Computed values

pristine TiN(100), reaction InCp → In* + C5H5* (InCp = (cyclopentadienyl)indium), 1.16 nm² periodic slab, gas held at 10 Pa by transition-state theory on r2SCAN+rVV10 (remark: this method missed its lab check on sticking probabilities; a lower path may exist; its electronic state is in doubt) → Arrhenius activation energy of the reaction from the adsorbed state (250 °C) 0.36 eV, log10 of the prefactor of the reaction from the adsorbed state in s⁻¹ (250 °C) 12.4, log10 of the rate constant of the reaction from the adsorbed state in s⁻¹ (250 °C) 8.9, log10 of the forward rate per site in s⁻¹, ignoring the reverse reaction (250 °C) 3.5
wurtzite Al0.75Sc0.25N with Be on 12.5% of the cation sites and compensating vacancies on 4.17% of the N sites, stress-free, one quasi-random Al30Sc12Be6N46 cell, single domain by r2SCAN+rVV10 (remark: not checked against measurements) → piezoelectric constant e31 -0.67 C/m², piezoelectric constant e15 -0.17 C/m², piezoelectric constant e31,f of a clamped film -1.79 C/m²
single Ta vacancy in amorphous Ta$_{40}$W$_{35}$Si$_{25}$, avg. over sites by PBEsol on r2SCAN geometries (remark: not checked against measurements; a learned potential made the glass; only 2 sites gave a value; sites were chosen for an easy hop of the host's atom) → formation energy (against bulk Ta) 2.85 eV
[RuF3(OH)2(H2O)]⁻ in aqueous solution, spin-1 octahedral complex by ωB97M-V/SMD//B3LYP-D4 with 12 explicit outer waters → total intrinsic atomic orbital charge on the outer waters -0.15 e
GaN(0001) covered by 3/4 ML NH$_2$ + 1/4 ML NH$_3$ at Ga atop sites, band of the symmetric N-H stretch of weakly hydrogen-bonded NH2 bonded to Ga (6 modes per cell), cell area 1.0 nm² by r2SCAN+rVV10 (remark: the slab has an unscreened polarization field) → mean length of the stretching bonds 1.016 Å, Cartesian force constant between the bond's two atoms (along the bond) 40.1 eV/Å², hydrogen-bond length from H to N 2.37 Å
OH-covered m-HfO$_2$(001) with 7.6 nm⁻² bridge-bonded OH, etch step *Hf + *OH + HI(g) → *Hf-I + H2O(g) (HI turning OH into H2O), 1.06 nm² surface cell by RPBE//r2SCAN+rVV10 (remark: not checked against measurements) → adsorption energy before reaction (negative if bound) 0.15 eV, reaction energy (from the separated reactants to the separated products) 0.03 eV, reaction energy (from the separated reactants to the adsorbed products, before desorption) -0.28 eV, desorption energy of the gaseous product 0.31 eV
pre-reactive complex in the gas-phase reaction of NbF$_5$ with HN(CH$_3$)$_2$ forming Nb(N(CH$_3$)$_2$)F$_4$ and HF, multiplicity = 1 by PW6B95-D3(BJ)//ωB97X-D3(BJ) (remark: not checked against measurements) → enthalpy at 298 K relative to the separated reactants -130.0 kJ/mol
gaseous MoO2Cl2(NHMe2)⁺, doublet, in loosely held pieces, cation of: dichloro(dimethylamine)dioxomolybdenum by ωB97X-D3(BJ) → Hirshfeld spin population on each Cl atom 0.00
elementary step cyclo[C(CH$_2$)CHCHCHCH]* → cyclo[C(CH)CHCHCHCH]* + H* on the Rh(111) surface by r2SCAN+rVV10//rev-vdW-DF2 (remark: the same calculation in rev-vdW-DF2 missed its lab check; the slab's lower magnetic state isn't used) → activation barrier from the adsorbed reactant 0.96 eV, energy of the transition state relative to the gas-phase reactant -3.23 eV
70.5° [110] asymmetric tilt grain boundary (0 0 1)/($\bar{2}$ 2 1) in fcc Cu by r2SCAN meta-GGA (remark: not checked against measurements; a lower structure may exist; sensitive to the k-points) → grain boundary energy 0.65 J/m²
AlCo [Pm$\bar{3}$m, cubic], free-standing 0.96 nm diameter [100] nanowire, wire stoichiometry Al$_9$Co$_9$, 18 atoms in the 1D unit cell by RPBE on rescaled PBEsol geometries → largest atomic magnetic moment 1.42 μB, lowest atomic magnetic moment (negative if opposed to the largest) -0.16 μB, net sum of the atomic magnetic moments (per 18-atom cell) 3.10 μB
gas-phase reaction ZrI3 → ZrI2 + I by r2SCAN-D4//PBE0-D3(BJ) (remark: not checked against measurements; a ground state's spin is unsure) → reaction enthalpy at 298 K 358.3 kJ/mol